- V2(PO4)F [#141]: r²SCAN magnetic moment 0.00 μ_B/atom
- K3Ni2O5 [#2]: r2SCAN+U magnetic moment 0.00 μ_B/atom
- KSbB2O6 [#9]: PBE magnetic moment 0.00 μ_B/atom
- LiPmF4 [#88]: r²SCAN (remark: 4f moments left out) magnetic moment 0.00 μ_B/atom